First-principles data

r2SCAN+U gives trimanganese bis(orthophosphate) (P2_1/c) (remark: the magnetic order is undecided) a net magnetization of 0.38 μB/atom.
hybrid DFT (HSE06) gives Ga2HfSe4 (P3m1) a net magnetization of 0.00 μB/atom.
DFT (r2SCAN) gives ScCuSn (P63mc) a net magnetization of 0.00 μB/atom.
r2SCAN+U predicts that trivanadium heptaoxide (P2_1/c) has a net magnetization of 0.10 μB/atom.
rev-vdW-DF2 predicts that Bi13Cl8Se4Te12 (R-3m) has a net magnetization of 0.00 μB/atom.
DFT (r2SCAN) gives Ge4Pd9Rb3Si2 (Imma) a net magnetization of 0.00 μB/atom.
DFT (r2SCAN) predicts that AuGe2 (Cmcm) has a net magnetization of 0.00 μB/atom.
DFT (r2SCAN) gives CoNiBeB (F-43m) a net magnetization of 0.00 μB/atom.
r2SCAN+rVV10 gives IrLa2Si3 (P6/mmm) a net magnetization of 0.00 μB/atom.
DFT (r2SCAN) gives BeCaCdF4O4S (I-4m2) a net magnetization of 0.00 μB/atom.
DFT (r2SCAN) predicts that Au2BaSe4Sn (P422) has a net magnetization of 0.00 μB/atom.
DFT (r2SCAN) gives Ir2LaSi2 (I4/mmm) a net magnetization of 0.00 μB/atom.